Calculated properties

a mean-field microkinetic model on r²SCAN+rVV10//rev-vdW-DF2 (worse than guessing on published processes) gives thermal atomic layer deposition of Cu on Cu(111) using [CuCl]3, CH3CH2I and H2, pulsed in that order (doses: 10 Pa for 2 s then 100 Pa for 10 s then 100 Pa for 10 s, with 5 s purges) (remark: this model missed its lab check; growth may be false or begin too cold, as the functionals may put it too far downhill; self-limited growth) a net Cu growth per cycle (200 °C) of 0.73 atoms/nm², a net Cu growth per cycle (300 °C) of 3.8 atoms/nm² and a net Cu growth per cycle (400 °C) of 7.5 atoms/nm².